[HSE06+D3] BiAs2SbSe2Te4 [#6]: density ρ = 6.558 g/cm³, mean NN distance = 2.758 Å, cell length a = 7.229 Å, unit-cell parameter b = 4.065 Å, c = 19.95 Å, conventional unit cell angle β = 97.18 degrees